First-principles data

compound; space group; case; method; remark; result
wurtzite gallium nitride; -; nearest-neighbor B_Ga–Li_i pair, charge +1, Cs symmetry, local vibrational mode: the 7th highest of 9, in a phonon gap; DFT-r2SCAN; its lab check passed, but had no case like this; "isotope shift Δω of the harmonic mode frequency for the ⁶Li defect relative to the ⁷Li defect 0.9 cm⁻¹; ¹¹B→¹⁰B isotope shift of the harmonic frequency for the defect's B atom 5.6 cm⁻¹"
HfO2; Pca21; Al on Hf's site next to Si on Hf's site, charge -1, C1 symmetry, local vibrational mode: the highest of 3, mainly a stretch of O-Si; DFT-r2SCAN; its lab check passed, but had no case like this; "isotopic shift Δν in the harmonic approximation (³⁰Si relative to ²⁸Si at the Si atom of the defect) -10.7 cm⁻¹; harmonic isotopic shift on replacing ¹⁶O with ¹⁸O at a site 1.64 Å from the defect's Si -12.0 cm⁻¹"
monoclinic zirconia; P21/c, #14; nearest-neighbor C_O–Si_Zr pair, charge +3, at a 3-fold site of O, C1 symmetry, local vibrational mode: the 3rd highest of 3; DFT-r2SCAN; "its lab check passed, but had no case like this; may lie within the host's longitudinal optical band"; ¹²C→¹³C isotope shift of the harmonic frequency for the defect's C atom -2.0 cm⁻¹
2H-MoS2; P63/mmc; C on S's site next to Ti on Mo's site, 2H polytype, at the measured lattice, charge 0, Cs symmetry, local vibrational mode: the 3rd highest of 3; DFT-r2SCAN; may lie within the host's longitudinal optical band; "¹²C→¹³C isotope shift of the harmonic frequency for the defect's C atom -10.9 cm⁻¹; harmonic ν̃(⁴⁶Ti) − ν̃(⁴⁸Ti) with one Ti 2.06 Å from the defect's C substituted 1.7 cm⁻¹"